Task: estimate the SevenNet-0 (machine-learned potential) result for CoCuAl2 in P4/mmm (-1.5% uniaxial strain along [100]).
Answer: E_strained − E_unstrained 0.705 meV/atom and uniaxial stress (tension positive) -1.222 GPa